Computed values

* Al$_3$N$_4$Sc [Cm, monoclinic]: GGA-PBEsol shortest interatomic contact 1.863 angstrom
* Hf3Zr3C2N2 [P1]: DFT-LDA a-axis lattice constant 3.233 angstrom, length of lattice vector b 5.619 angstrom, lattice parameter c 7.992 angstrom
* Ba3CaF4Cl4 [I4mm]: WC electron effective mass m* 0.62 m_e
* BGaN$_2$(11-20) surface [P3m1, trigonal], 5.7 Å thick film: HSE06@PBE calculated band gap 3.12 eV
* Mo$_5$W$_2$(0001) surface [R-3m, rhombohedral], 6.3 Å thick film: GGA-PBEsol average nearest-neighbor distance ⟨d$_{NN}$⟩ 2.602 angstrom, distance between the top and bottom atomic planes of the slab 5.023 angstrom, shortest interatomic contact 2.511 angstrom
* alpha-cristobalite O$_2$Si, $\mathrm{O_{i}}^{×}$, 24 atoms per supercell: GGA-PBEsol calculated largest energy gap near the Fermi level 4.600 eV, calculated HOMO-LUMO gap 4.600 eV [experiment: undoped O2Si (quartz, P3121): band gap 9.0 eV (approximate)]
* AlAsIn$_3$P$_3$ [Amm2, orthorhombic]: PBE+D3 (remark: doubtful: it includes the strain energy of another functional's geometry) heat of formation -0.30 eV/atom
* NbO$_5$Ta [Pmc2$_1$, orthorhombic]: HSE06@PBE calculated largest energy gap near the Fermi level 4.611 eV, calculated HOMO-LUMO gap 4.611 eV
* PtS2 [P-3m1], sheet, 1 layer: r²SCAN VBM depth below vacuum 6.66 eV
* GeSi [P2$_1$/m, monoclinic], $\mathrm{Ga_{Si}}$ (next to 1 Ge and 3 Si), -1.2% biaxial strain in the (001) plane (cubic {110}), 6.25% Ga substitution: GGA-PBE calculated largest energy gap near the Fermi level 0.337 eV, calculated HOMO-LUMO gap 0.000 eV [experiment: Si0.5Ge0.5 (alloy, amorphous): optical gap 1.45 eV (film, hydrogenated a-Si,Ge:H, about 50 at.% Ge, glow discharge, Tauc plot)]
* RbSn3, (0001) film, about 8 Å thick, with Ba for the outermost Rb: GGA-PBEsol electronic density of states near the Fermi level (within about 0.2 eV) 0.957 states/eV per atom
* C15 TiCo2 [Fd-3m]: GGA-PBEsol electronic density of states near the Fermi level (within about 0.4 eV) 1.388 states/eV per atom
* Ba$_2$NbO$_6$Ru [P4/mmm, tetragonal], $\mathrm{N_{O}}$ (next to 2 Nb), 8.33% N doping: revPBE electronic density of states near the Fermi level (within about 0.4 eV) 0.284 states/eV per atom, spin polarization around the Fermi energy -18.04 %
* BiSbSe$_2$Te [R3m, rhombohedral]: PBE+D3 (remark: doubtful: it includes the strain energy of another functional's geometry) heat of formation -0.25 eV/atom
* Hf$_2$S$_6$Zr [R-3, rhombohedral], isolated sheet, 1 ML: HSE06@PBE calculated band gap 2.13 eV
* CrMoN$_4$W$_2$ [P-3m1, trigonal], vanadium replacing chromium, 1 in every 4 substituted: GGA-PBEsol (remark: doubtful) substitution energy -1.37 eV